Computed values

## adsorbed H$_{2}$S on clean anatase-TiO$_{2}$(001), adsorbed as the whole molecule, 0.78 per square nanometre
rev-vdW-DF2//r2SCAN+rVV10 results
remark: not checked against measurements; the real surface's reconstruction is left out; at best metastable, as a reacted form is lower in r2SCAN+rVV10; a bond of the surface opens
adsorption energy (negative if bound): -0.76 eV

## gaseous Ag(hfac)(C2H4), hfac: hexafluoroacetylacetonato
PBE0-D3(BJ) results
dipole moment: 5.73 D
HOMO energy: -7.29 eV
calculated HOMO-LUMO gap: 5.18 eV
zero-point energy: 316.3 kJ/mol
standard entropy at 298 K: 550 J/(mol K)
harmonic wavenumber of the strongest infrared band: 1188 cm-1

## interstitial O in amorphous In-Zn oxide (In:Zn = 1:3), at a site where it rests at charge 0 as a peroxide ion, with O bonded to Zn at 2.06 Å, Zn at 2.06 Å, In at 2.40 Å, and O bonded to Zn at 1.96 Å, Zn at 2.16 Å, Zn at 2.24 Å, Fermi level at the conduction band minimum, against ½O2
HSE06 (relaxed in HSE06) results
remark: a learned potential made the glass; not checked against measurements, and a related check on crystals missed; one site in one model; a lower form of another sort isn't counted
formation energy (charge -1): 1.07 eV

## a-Si$_{3}$N$_{4}$ with an areal density of 4.3 per nm² for NH$_{2}$ and 4.3 per nm² for NH, MoCl5 adsorbed on a full inhibitor layer of benzotriazole (bound by benzotriazole + NH2* → C6H4N3* + NH3; 3.4 per nm²), less one molecule per cell,, surface cell area 1.16 nm²
rev-vdW-DF2//r2SCAN+rVV10 results
remark: not checked against measurements; one patch of a glass that a learned potential made; the slab has a lower form
molecular adsorption energy (negative if bound): -1.07 eV

## single Ag_Si defect in the first atomic layer of Ni/Si-terminated NiSi(111), crystal axes b, a, c in order of increasing length
BEEF-vdW on rescaled rev-vdW-DF2 geometries results
remark: the same calculation in rev-vdW-DF2 missed its lab check on pure metals
substitution energy (Ag taken from solid Ag, Si returned to solid Si): 0.59 eV
segregation energy (from the like site 4.9 Å deep, negative if this site is favored): -1.25 eV

## a free-standing (001) film of 6 cation layers cut from polar orthorhombic (Pca21) ZrO2, polar axis c, with 1 × (F⁻ added on the positive face and H⁺ added on the negative face) per 27 Å² cell
r2SCAN+rVV10 results
remark: not checked against measurements
mean bond length of O bound to 4 cations (at the polarization's positive face): 2.20 Å
mean Bader charge of O bound to 4 cations (at the polarization's positive face): -1.36 e

## α-cristobalite SiO2(101) with 4.9 single silanols per nm², band of the O-H stretch of weakly hydrogen-bonded OH bonded to Si (one mode per cell) at the reacting site after the step O-H* + GaMe3 → O-GaMe2* + CH4, 1.6 nm² cell
r2SCAN+rVV10 results
remark: the product may have lower forms
mean length of the stretching bonds: 0.971 Å
Cartesian force constant between the bond's two atoms (along the bond): 45.7 eV/Å²
hydrogen-bond length from H to O: 2.23 Å

## cyclo[C(CHC)CCCHCH] adsorbed on Rh(211)
rev-vdW-DF2 results
net Bader charge on the adsorbate: -0.85 e
work function change on adsorption (one adsorbate per 1.07 nm²): -0.55 eV
highest harmonic wavenumber of the adsorbate: 3100 cm-1

## hydroxylated monoclinic HfO$_{2}$(-111) (2.3 terminal OH and 2.3 bridging OH per nm²) with adsorbed SiCl$_{2}$, adsorbed as the whole molecule, 0.76 per square nanometre
rev-vdW-DF2//r2SCAN+rVV10 results
remark: not checked against measurements; at best metastable, as a reacted form is lower in r2SCAN+rVV10
adsorption energy (negative if bound): -1.45 eV

## c-Si, Ga$_{Si}$–Zn$_{Si}$ pair, charge -1, atom: Ga with 3 Si at 2.37 Å and 1 Zn at 2.88 Å, part of the defect
PBEsol ΔSCF on r2SCAN geometries results
remark: such values missed their lab check, which had only other elements; one k-point can split like atoms by about 0.3 eV; less sure, as charge may have moved towards the hole
core-level Ga 2p binding-energy shift (relative to Ga on Si's site at charge -1): 0.59 eV

## RhCp(CO)2/SiH$_{2}$I$_{2}$ thermal ALD process for RhSi on Si-terminated RhSi(011) (MnP type, b < a < c setting), doses: 10 Pa for 2 s then 100 Pa for 10 s, with 5 s purges
a mean-field microkinetic model on rev-vdW-DF2 (worse than guessing on published processes) results
remark: this model missed its lab check; the model has no sink for the precursor's carbon, so any that stays limits growth; some by-products' volatility is assumed; no growth of RhSi, with solid SiC favoured; that may be false, as this functional puts deposition too far uphill
net Rh growth per cycle (200 °C): 0.00 atoms/nm²
net Si growth per cycle (200 °C): 0.00 atoms/nm²

## atomic S adsorbed on Si0.5Ge0.5(100)-(2×1), with one H on each dimer atom, θ = 0.82 nm⁻²
r2SCAN+rVV10 results
remark: not checked against measurements; one random arrangement of the alloy; a bond of the surface opens
adsorption energy (negative if bound): -4.30 eV

## InGaZnO$_{4}$ in the amorphous phase, O atom (bonded to 2 Ga and 1 Zn; 3.63 Å from the defect) at interstitial H (charge -1; as a hydroxyl; nearest metals Ga at 2.5 Å, Ga at 2.7 Å, In at 2.8 Å, Ga at 3.2 Å and Zn at 3.2 Å)
LAK on r2SCAN geometries results
remark: such values missed their lab check; a learned potential made the glass; it may ionize in a larger cell; metals trap two of the electrons, and in HSE06 such forms are almost never as stable as charge +1; includes a lasting rearrangement of the glass
quadrupole coupling C_Q of ¹⁷O: 3.44 MHz

## single Ir adatom on fcc Co(100)
RPBE results
remark: the same calculation in r2SCAN+rVV10 missed its lab check on barriers; probably depends on the cell's size
barrier for exchange with a surface atom: 1.037 eV

## CH$_{3}$C(O)CC(CH$_{3}$)O_ads on molybdenum (110)
RPBE//rev-vdW-DF2 results
remark: the same calculation in rev-vdW-DF2 missed its lab check
formation energy (against CH4(g), H2O(g) and H2(g)): 4.81 eV

## gas-phase dissociative electron attachment e⁻ + TaCl3(NEtMe) → TaCl3 + NEtMe⁻
ωB97M-V//ωB97X-D3(BJ) results
remark: not checked against measurements; a ground state's spin is unsure; spin-contaminated
thermochemical threshold energy at 0 K: 3.16 eV

## PI⁺ + O + 2e⁻ channel in electron ionization of gaseous POI
PBE0-D3(BJ)//ωB97X-D3(BJ) results
remark: not checked against measurements
thermochemical threshold energy at 0 K: 14.75 eV

## bare Cu(111), Hf(NO3)4 adsorbed on a full inhibitor layer of acetylacetone (enol) (bound by Hacac → C5H7O2* + ½ H2; 2.7 per nm²), less one molecule per cell,, 1.48 nm² cell, gas at 10 Pa
transition-state theory on optB88-vdW//r2SCAN+rVV10 results
remark: not checked against measurements; with estimated vibrations
log10 of the equilibrium fractional coverage by the intact molecule, ignoring reactions (250 °C): 0.0

## CCH$_{2}$CH$_{2}$CH(O)CHC* → CCHCH$_{2}$CH(O)CHC* + H* on W(110)
r2SCAN+rVV10//rev-vdW-DF2 results
remark: not checked against measurements
reaction energy (each species adsorbed separately): -0.29 eV

## Ti5Si3 (space group P63/mcm), Ti on Si's site paired with one Si vacancy
RPBE results
remark: the same calculation in r2SCAN missed its lab check on diffusion in compounds
migration barrier (along c): 2.15 eV
activation energy of diffusion, formation plus migration (along c, stoichiometric crystal at 300 °C): 5.31 eV
migration barrier counted from the lowest metastable state on its path (along c): 2.09 eV

## tetragonal (P42/nmc) Hf0.25Zr0.75O2 with Ce on 3.12% of the cation sites, stress-free, one quasi-random Zr24Hf7CeO64 cell
DFT-LDA results
remark: the same calculation in r2SCAN+rVV10 missed its lab check
mean static permittivity (at fixed strain): 42.0
lowest principal static permittivity (at fixed strain): 20.6
middle principal static permittivity (at fixed strain): 51.9
highest principal static permittivity (at fixed strain): 53.6

## SiO$_{2}$ on (110)-oriented Si, Si dangling bond (backed by three Si, a centre of the Pb family) near the interface, distance from interface 1 into the Si: 1.0 Å
HISS results
remark: one site in one model; the same calculation in HSE06 failed its lab check
transition level above valence band of Si (+1/0): 0.15 eV
transition level above valence band of Si (0/-1): 1.26 eV

## amorphous Ga-Zn oxide (Ga:Zn = 1:2), Zn atom (bonded to 4 O; 3.06 Å from the defect) at interstitial H (charge -1; as a hydroxyl; nearest metals Ga at 2.3 Å, Ga at 2.5 Å, Ga at 2.6 Å, Zn at 3.1 Å and Zn at 3.1 Å)
r²SCAN results
remark: not checked against measurements; a learned potential made the glass; metals trap two of the electrons, and in HSE06 such forms are almost never as stable as charge +1; without the cell's charged background, about 0.2 eV higher per unit of positive charge; with the core hole its sign may differ
initial-state Zn 1s binding-energy shift (relative to its element's mean in the defect-free film): 0.09 eV
initial-state Zn 1s binding-energy shift (relative to the same atom without the defect): -0.61 eV

## wurtzite GaN with Zn on 8.33% of the cation sites and Sn on 8.33% of the cation sites, stress-free, one quasi-random Ga40Zn4Sn4N48 cell
r²SCAN results
remark: not checked against measurements
longitudinal sound speed along c at open circuit: 7.71 km/s

## 4H-SiC, W$_{Si}$, 4H polytype, charge 0, spin 1, on the quasi-cubic site of Si, about C3v symmetry, nucleus: C with 3 Si at 1.87 to 1.88 Å and 1 W at 2.07 Å, 2.07 Å from the atom with the most spin
HSE results
isotropic ¹³C hyperfine coupling a: -15.5 MHz
axial ¹³C hyperfine coupling b (A∥ = a + 2b): -0.28 MHz
net spin on the atom (in its Voronoi cell): 0.052 electrons
net s spin on the atom (in its PAW sphere): -0.005 electrons
net p spin on the atom (in its PAW sphere): -0.012 electrons

## S-segregated Cu(111)/Ru(0001) coincidence interface, replacing one Cu atom 3.2 Å from the interface, one solute per 0.72 nm², 13:12 commensurate surface cells, twist angle 16.1°, in-plane strains of -2.7% and -2.7% in Ru
r²SCAN results
remark: not checked against measurements; an idealized interface, with no sites tried inside the Ru
segregation energy from a substitutional site in bulk Cu (negative if bound): -0.07 eV

## near-interface oxygen vacancy in a-HfO$_{2}$/a-InGa$_{3}$Zn$_{2}$O$_{8}$, layer: amorphous InGa$_{3}$Zn$_{2}$O$_{8}$, distance from interface 1: 2.5 Å, bonded atoms: 2 Ga + 1 In
HISS results
remark: one site in one model; a metastable level in HSE06; the glass itself may hold the carrier; not converged with the cell's size; the same calculation in HSE06 missed its lab check
transition level above valence band of amorphous InGa3Zn2O8 (+1/0): 2.89 eV

## reaction Si(SiH$_{3}$)$_{2}$(OH)-SiH$_{3}$ + H$_{3}$PO$_{4}$ (Si-Si cleavage, aqueous, Si cluster model), adduct-free direct pathway, 1 M etchant, 3 added explicit waters
LC-ωPBE-D3(BJ)/SMD//B3LYP-D4 results
remark: this method missed its lab check
Gibbs energy of the reactant complex relative to the separated reactants (25 °C): 19.1 kJ/mol
Gibbs energy of the transition state relative to the separated reactants (Si-O forms, Si-Si breaks and H transfer, 25 °C): 135.1 kJ/mol
Gibbs energy of the product complex relative to the separated reactants (25 °C): -67.8 kJ/mol

## interstitially incorporated Bi in amorphous Al$_{2}$O$_{3}$, charge q = -1, E$_{F}$ − E$_{VBM}$ = E$_{g}$/2, mean of the per-cell minimum-energy sites
r²SCAN results
remark: not checked against measurements; a learned potential made the glass
solution energy (against bulk Bi): 4.48 eV
solution energy (against a free Bi atom): 2.20 eV

## ordered Hf$_{0.5}$Zr$_{0.5}$O$_{2}$ (space group Pc), O$_{i}$, polar orthorhombic phase, Hf and Zr in alternate (001) planes, charge -1, spin 1/2, about C1 symmetry, nucleus: O with 2 Hf at 2.02 to 2.10 Å and 1 Zr at 2.24 Å, 3.92 Å from the atom with the most spin
PBEsol on HSE06 geometries results
remark: this charge is never the stable one
isotropic ¹⁷O hyperfine coupling a: -1.59 MHz
axial ¹⁷O hyperfine coupling b (A∥ = a + 2b): -4.85 MHz
quadrupole coupling eQVzz/h of ¹⁷O: 1.67 MHz
net spin on the atom (in its Voronoi cell): 0.029 electrons

## model of the native oxide film on cobalt, wurtzite CoO(0001) with bridging OH at a surface density of 5.7 nm⁻², reaction O-H* + Ru(EtCp)2 → O-Ru(EtCp)* + EtCpH (Ru(EtCp)2 = bis(ethylcyclopentadienyl)ruthenium), 10 Pa gas pressure, 1.40 nm² cell
transition-state theory on r2SCAN+rVV10 results
remark: this method missed its lab check on sticking probabilities
log10 of the prefactor of the reaction from the adsorbed state in s⁻¹ (250 °C): 12.6
log10 of the rate constant of the reaction from the adsorbed state in s⁻¹ (250 °C): -4.0

## surface dissociation step CH$_{3}$CH* + * → CH$_{3}$C* + H* on N/Ti-terminated TiN(100)
rev-vdW-DF2 results
remark: not checked against measurements
reaction energy (each species adsorbed separately): 0.81 eV